4H-SiC (space group P63mc), Al on Si's site, 4H polytype, hexagonal (h) Si site, charge -1, no free-carrier scattering, 1e20 defects/cm³ / HSE06 (partly with r2SCAN force constants) + T-matrix and Boltzmann transport (remark: the same calculation in r2SCAN missed its lab check on dopants that give free carriers) / average defect scattering rate of 2 THz phonons from mass contrast alone: 0.00011 ns⁻¹ / average defect scattering rate of 3 THz phonons from mass contrast alone: 0.00059 ns⁻¹ / average defect scattering rate of 4 THz phonons from mass contrast alone: 0.0020 ns⁻¹ / average defect scattering rate of 6 THz phonons from mass contrast alone: 0.013 ns⁻¹ / average defect scattering rate of 8 THz phonons from mass contrast alone: 0.075 ns⁻¹ / average defect scattering rate of 12 THz phonons from mass contrast alone: 0.39 ns⁻¹